First-principles data

Compound	Case	Theory	Remark	Local s spin magnetization inside the PAW sphere [electrons]	np↑ − np↓ within the atomic PAW sphere [electrons]	d contribution to the atomic spin moment inside the PAW sphere [electrons]
amorphous InGaZnO4 (cooled at 270 K/ps)	Ga atom (neighbours O at 1.78, 1.83 and 1.88 Å; H at 2.08 Å; nearest metal In at 2.72 Å; 2.08 Å from the defect) at an O vacancy holding one H (charge 0; as H on metal; the missing O was bonded to 2 In and 1 Ga; nearest metals In at 2.0 Å, In at 2.1 Å, Ga at 2.2 Å, Ga at 3.4 Å and In at 3.5 Å)	HSE06 on r2SCAN geometries	a learned potential made the glass; the structure isn't a minimum in HSE06; this form is never the stable one in HSE06	0.027	0.046	0.017
amorphous multicomponent oxide with In, Ga and Zn cations in a mole ratio of 2:3:1	In atom (neighbours O at 2.07, 2.09, 2.13, 2.15 and 2.26 Å; nearest metal Zn at 3.16 Å; 4.34 Å from the defect) at an O vacancy holding one H (charge 0; as H on metal; the missing O was bonded to 2 In and 2 Ga; nearest metals Ga at 2.0 Å, In at 2.1 Å, Ga at 2.2 Å, In at 2.2 Å and Zn at 3.4 Å)	r²SCAN	a learned potential made the glass; it may ionize in a larger cell; this form is never the stable one in HSE06	0.006	0.000	0.000